First-principles data

Crystal, Space group, Theory, Thermal expansion coefficient along the c axis at 300 K from a machine-learned potential [×10⁻⁶ K⁻¹]
SmDyCuCoO6, R3, "a learned potential, quasi-harmonic to first order, on a structure that the potential relaxed and DFT didn't", 14.4
Pt3In7, Im-3m, "a learned potential, quasi-harmonic to first order, on a structure that the potential relaxed and DFT didn't", 10.7
TiTa4C5, I4/m, "PET-OMAD, quasi-harmonic to first order, on a structure that the potential relaxed and DFT didn't", 7.0
Nd4Cu3Sb4As4, P-42m, "a learned potential, quasi-harmonic to first order, on a structure that the potential relaxed and DFT didn't", 17.5
SrNi12B6, R-3m, "a learned potential, quasi-harmonic to first order, on a structure that the potential relaxed and DFT didn't", 8.4
BeB2C2, Pbcm, "a learned potential, quasi-harmonic to first order, on a structure that the potential relaxed and DFT didn't", 0.8
DyRh2In, Fm-3m, "a learned potential, quasi-harmonic to first order, on a structure that the potential relaxed and DFT didn't", 10.5
NiAs-type VP, -, "a learned potential, quasi-harmonic to first order, on a structure that the potential relaxed and DFT didn't", 2.8
La2Ni3CuP4, P-4m2, "a learned potential, quasi-harmonic to first order, on a structure that the potential relaxed and DFT didn't", 10.3
LaMgRh2, Fm-3m, "a learned potential, quasi-harmonic to first order, on a structure that the potential relaxed and DFT didn't", 12.1
NbCoB3, Cmcm, "a learned potential, quasi-harmonic to first order, on a structure that the potential relaxed and DFT didn't", 4.9
YRhP, P63/mmc, "PET-OMAD, quasi-harmonic to first order, on a structure that the potential relaxed and DFT didn't", 6.9
Mn2Co3B4, Immm, "a learned potential, quasi-harmonic to first order, on a structure that the potential relaxed and DFT didn't", 11.3
AlSiCN, P3m1, "a learned potential, quasi-harmonic to first order, on a structure that the potential relaxed and DFT didn't", 2.6
Y3Au3Bi2Sb2, I2_13, "a learned potential, quasi-harmonic to first order, on a structure that the potential relaxed and DFT didn't", 11.8
DyPd2Cd, Fm-3m, "a learned potential, quasi-harmonic to first order, on a structure that the potential relaxed and DFT didn't", 14.6
Zr5CoBi3, P6_3/mcm, "a learned potential, quasi-harmonic to first order, on a structure that the potential relaxed and DFT didn't", 13.2
GdNi2B6, Immm, "a learned potential, quasi-harmonic to first order, on a structure that the potential relaxed and DFT didn't", 11.1
LiLuPd2, Fm-3m, "a learned potential, quasi-harmonic to first order, on a structure that the potential relaxed and DFT didn't", 13.9
Nd3LuN3, Pm-3m, "a learned potential, quasi-harmonic to first order, on a structure that the potential relaxed and DFT didn't", 8.8
LaB2C2, P4/mbm, "a learned potential, quasi-harmonic to first order, on a structure that the potential relaxed and DFT didn't", 12.6
Zr3Nb2Al3B, P6_3/mcm, "a learned potential, quasi-harmonic to first order, on a structure that the potential relaxed and DFT didn't", 8.2
Zr5Si3N, P63/mcm, "a learned potential, quasi-harmonic to first order, on a structure that the potential relaxed and DFT didn't", 13.5
LuYSnC, P6_3mc, "a learned potential, quasi-harmonic to first order, on a structure that the potential relaxed and DFT didn't", 5.9